According to r2SCAN on HSE06 geometries, Co on In's site in bixbyite In2O3 [Ia-3] (charge -1, spin 3/2, on the In site with 6 O at a mean 2.19 Å, about C2 symmetry, nucleus: In with 6 O at 2.15 to 2.21 Å, 3.33 Å from the atom with the most spin, mean of 2 alike) has a quadrupole coupling eQVzz/h of ¹¹⁵In of 140 MHz and a net spin on the atom (in its Voronoi cell) of 0.000 electrons. At the hybrid DFT (HSE06) level, In on Hf's site next to interstitial H in monoclinic HfO2 [P21/c] (charge +1, spin 1/2, about C1 symmetry, nucleus: In with 6 O at 2.07 to 2.33 Å, part of the defect, 2.51 Å from the atom with the most spin) shows a quadrupole coupling eQVzz/h of ¹¹⁵In of 143 MHz, a field-gradient asymmetry η of 0.64, a net spin on the atom (in its Voronoi cell) of 0.001 electrons, a net s spin on the atom (in its PAW sphere) of -0.005 electrons, a net p spin on the atom (in its PAW sphere) of -0.003 electrons and a net d spin on the atom (in its PAW sphere) of 0.005 electrons.